First-principles data

Within r2SCAN+rVV10, substitutional Ta at a Si site of the coincidence interface joining Si-terminated CoSi<sub>2</sub>(111) to two graphene layers (lowest-energy site, 1 solute per 1.10 nm², 3:7 surface-cell match, 10.9° rotation, graphene strained 0.1% and 0.1%) (remark: an idealized interface, with no sites tried inside the graphene) is found to have a shortest Ta-Co distance from the solute of 2.34 Å, a shortest Ta-Si distance from the solute of 2.62 Å, a Bader charge of the Ta solute of 1.33 e and a Voronoi volume of the Ta solute of 14.3 Å³.